Compound & Case & Theory & ⟨d⟩ of the stretching bonds [Å] & Cartesian IFC between the bonded atoms in the bond direction [eV/Å²] \\
\hline
hydroxylated α-cristobalite SiO2(101) (single silanols, 4.9 OH/nm²) & band of the Si-O stretch of OH bonded to Si (2 modes per cell) at the reacting site before the step O-Ru(C5H5)* + H2O + H2O → O-Ru(OH)* + CpH + H2O (earlier: RuCp2 binds at O-H and loses Cp as CpH), 1.6 nm² cell & r2SCAN+rVV10 & 1.629 & 26.2 \\